Simulation summary

- amorphous 1:1:2 indium-gallium-zinc oxide, O atom (of a hydroxyl; neighbours Zn at 2.08 Å (which has 4 O), Zn at 2.11 Å (4 O), In at 2.13 Å (5 O); H at 0.988 Å; 0.99 Å from the defect) at interstitial H (charge +1; as a hydroxyl; nearest metals Zn at 2.4 Å, Zn at 2.6 Å, Ga at 2.6 Å, In at 2.8 Å and Ga at 2.8 Å): LAK with a full core hole on r²SCAN geometries (remark: such values missed their lab check; a learned potential made the glass) O K-edge absorption onset shift relative to the same atom without the defect 2.53 eV, O K-edge NEXAFS centroid shift referenced to the same atom without the defect 0.93 eV
- amorphous 2:3:1 indium-gallium-zinc oxide, O atom (bonded to 1 In, 1 Ga and 1 Zn; 2.89 Å from the defect) at an O vacancy holding two H (charge 0; as two H on metals; the missing O was bonded to 1 In and 2 Ga; nearest metals In at 1.9 Å, Ga at 2.0 Å, Ga at 2.5 Å, Ga at 3.2 Å and Ga at 3.6 Å): HSE06 on r²SCAN geometries (remark: such values missed their lab check; a learned potential made the glass; includes a lasting rearrangement of the glass) oxygen-17 quadrupolar coupling C_Q 5.38 MHz
- Ta2C (space group P-3m1), Os on Ta's site: r²SCAN (remark: not checked against measurements) Os impurity formation energy, referenced to bulk Os and bulk Ta 2.03 eV
- a-InZnO (In:Zn = 1:1), O atom (bonded to 1 In and 2 Zn at 1.89 to 2.06 Å), non-defective cell, melt-quench realization 5: HSE06 on r²SCAN geometries (remark: such values missed their lab check; a learned potential made the glass) oxygen-17 quadrupolar coupling C_Q -3.41 MHz
- hexagonal lanthanum oxide (space group P-3m1, No. 164), H_{i}-V_{O} complex, charge -3, spin 1, on the O site with 4 La at a mean 2.39 Å, about C3v symmetry, nucleus: La with 7 O at 2.37 to 2.79 Å, 3.87 Å from the atom with the most spin, mean of 3 alike: r²SCAN on HSE06 geometries (remark: not fully relaxed) N↑ − N↓ in the atom's Voronoi cell 0.043 electrons
- gas-phase ligand exchange InCl3 + Si(CH3)3(N(CH3)2) → In(N(CH3)2)Cl2 + SiCl(CH3)3: r²SCAN-D4//ωB97X-D3(BJ) (remark: not checked against measurements; the saddle lies below the separated products) enthalpy barrier at 298 K with respect to the free reactants on the singlet potential energy surface 22.4 kJ mol⁻¹
- isolated Mo(ads) on biaxially strained Au(111) (ε = −3%, compressive): GGA-PBEsol (remark: not checked against measurements; the adatom is metastable, as it's lower once it enters or rearranges the surface) lowest-barrier direction's hop activation energy 0.048 eV
- reaction Ir(EtCp)(cod)* + O* → Ir(cyclo[C(CHCH3)CHCHCHCH])(cod)* + OH* on Ir(211), cod: 1,5-cyclooctadiene: optB88-vdW//rev-vdW-DF2 (remark: the same calculation in rev-vdW-DF2 missed its lab check; an adsorbate's ring lies on the surface, and has nearly left its metal; a lower path, on which other bonds change too, may exist; the barrier may be far too high, as the path may not begin at the reactant's lowest pose) activation barrier from reactants adsorbed at infinite separation 1.69 eV